- SiGe model cluster SiH2(GeH3)-GeH3 at the first transition state of its silicon–germanium bond cleavage by HF in aqueous medium, 4 further explicit waters, etchant at 1 mol/L, associative path; at this point: Si-F forms and 2 H transfers: B3LYP-D4/C-PCM Si–Ge(leaving group) distance 2.479 Å, magnitude of the unstable-mode frequency 456 cm⁻¹, internuclear distance of the nascent Si–F bond 2.057 Å, angle between the forming bond and the leaving-group bond 177 deg